First-principles data

We ran rev-vdW-DF2 on the band of the antisymmetric C-H stretch of CH3 bonded to N (the higher in wavenumber of 2 such; 3 modes per cell) at the reacting site after the step N-H* + SiMe2(NMe2)2 → N-SiMe(NMe2)2* + CH4 on β-Si3N4(0001) functionalized with NH2 at 6.0/nm² and NH at 6.0/nm² (cell area 1.5 nm²) (remark: the product may have lower forms) and found that its mean bond distance of the stretching bonds is 1.101 Å.
When Dy-doped wurtzite GaN with Dy on 25% of cation sites (fully relaxed, single Ga36Dy12N48 SQS) is calculated with r²SCAN+rVV10 (remark: not checked against measurements), the √(C33^D/ρ) is 6.27 km s⁻¹.
We ran HSE06 on r²SCAN geometries on an O atom (bonded to 3 In at 2.10 to 2.12 Å) in amorphous In-Ga oxide (In:Ga = 2:1) (defect-free, quenched sample 1) (remark: such values missed their lab check; a learned potential made the glass) and found that its C_Q(¹⁷O) is 4.64 MHz.
When an In atom (bonded to 6 O; to 5 O without the defect; 2.73 Å from the defect) at an O vacancy holding two H (charge +2; as one H on metal and a hydroxyl; the missing O was bonded to 4 In; nearest metals In at 2.1 Å, In at 2.2 Å, In at 2.3 Å, In at 2.7 Å and In at 3.6 Å) in amorphous In-Ga-Zn oxide (In:Ga:Zn = 4:1:1) is calculated with HSE06 on r²SCAN geometries (remark: such values missed their lab check, which had only other elements; a learned potential made the glass; includes a lasting rearrangement of the glass), the ¹¹⁵In nuclear quadrupole coupling constant (C_Q) is 349 MHz.
When an O atom (neighbours Ga at 1.81 Å (which has 4 O), Zn at 1.88 Å (4 O), In at 2.10 Å (5 O); 3.72 Å from the defect) at an O vacancy holding one H (charge -1; as H on metal; the missing O was bonded to 2 In and 1 Zn; nearest metals Zn at 1.4 Å, Ga at 1.5 Å, In at 2.4 Å, Zn at 2.9 Å and Zn at 3.5 Å) in melt-quenched amorphous InGaZnO4 (quench rate 3 K/ps) is calculated with LAK ΔSCF on r²SCAN geometries (remark: not checked against measurements; a learned potential made the glass; metals trap two of the electrons, and in HSE06 such forms are almost never as stable as charge +1; without the cell's charged background, about 0.2 eV higher per unit of positive charge), the O 1s binding energy relative to the average for oxygen in the defect-free film is -0.58 eV.
We ran transition-state theory on optB88-vdW//r²SCAN+rVV10 on the reaction W(CO)6 → W(CO)5* + CO at a full inhibitor layer of aniline (bound by aniline + OH* → C6H6N* + H2O; 4.5 per nm²), less one molecule per cell, on a-Al2O3 (7.2 OH/nm²) (supercell area 1.11 nm², p_gas = 10 Pa) (remark: not checked against measurements; from a constrained structure, not a true saddle; one patch of a glass that a learned potential made; the slab has a lower form; with estimated vibrations) and found that its common logarithm of the forward reaction rate coefficient (per second, from the adsorbed state) at 250 °C is -13.4.
We ran TASK on an O-vacancy defect near the Al2O3–4H-SiC(0001) interface (2.9 Å into amorphous Al2O3 from interface 1 (Si face, (0001), of 4H-SiC), site bonded to 3 Al) (remark: one site in one model; includes a wider rearrangement of the stack; not converged with the cell's size; a lower structure may be missing; the same calculation in HSE06 missed its lab check) and found that its effective electron correlation energy, U_eff, of the defect in charge state +1 is -1.40 eV.
When ClF3 on θ = 0.25 ML O (fcc hollows, 2×2) on Ir(111) (coverage 0.98 per nm², reacted: split into Cl (on Ir) and 3 × F (on Ir), 3 Cl-F bonds opened) is calculated with rev-vdW-DF2 (remark: not checked against measurements; other products may be lower), the reactive chemisorption energy, gas-phase reference (negative = exothermic) is -6.47 eV.
When aluminum (space group Fm-3m) (uniaxial strain ⊥ (110), zero transverse strain) is calculated with RPBE, the true axial stress σt under 1.2% tensile strain is 1.29 GPa, the true axial stress σt under 3% tensile strain is 2.94 GPa, the true axial stress σt under 6% tensile strain is 5.09 GPa, the true axial stress σt under 9% tensile strain is 6.57 GPa, the true axial stress σt under 12% tensile strain is 7.63 GPa and the true axial stress σt under 15% tensile strain is 8.37 GPa.
When a Sb atom (bonded to 3 I) of gaseous antimony triiodide (SbI3) (single molecule in vacuum) is calculated with PBEsol ΔSCF on r²SCAN+rVV10 geometries (remark: its lab check passed, but lacked some of these elements), the XPS chemical shift of Sb 3d5/2 vs. Sb bonded to 3 H in SbH3(g) is 0.99 eV.
We ran HSE06 on substitutional C on the O site adjacent to substitutional C on the O site in monoclinic hafnium oxide (space group P21/c) (global-minimum configuration found for each charge state) (remark: not checked against measurements) and found that its relaxation volume ΔV_rel of the +2 charge state, Fermi energy at the valence band edge is 3.6 Å3, its relaxation volume at charge +2, Fermi level at the bottom of the conduction band is 3.7 Å3, its rate of change of the formation energy with equibiaxial tensile strain in (001), charge +2, Fermi level at the top of the valence band is -73 meV/% and its strain sensitivity of the charged-state formation energy at the VBM, q = +2, uniaxial tensile stress along [100], signed per unit tensile strain is -11 meV/%.
When the splitting of CH2OH* into CH2* and OH* on the tetragonal WSi2(112) surface with silicon as the outermost layer is calculated with r²SCAN+rVV10//rev-vdW-DF2 (remark: not checked against measurements; the surface itself rearranges), the ΔE_rxn (species adsorbed separately) is -1.64 eV.